Calculated properties

Task: estimate the r2SCAN result for the 193Ir Mössbauer effect in SrIr5Zn7 (space group Imm2).
Answer: mean isomer shift against Ir metal 0.06 mm/s

Task: estimate the r2SCAN result for Sr4IrGa (space group C2/c).
Answer: mean Bader basin volume (Sr) 25.1 Å³, mean Bader basin volume (Ir) 38.3 Å³ and mean Bader basin volume (Ga) 65.1 Å³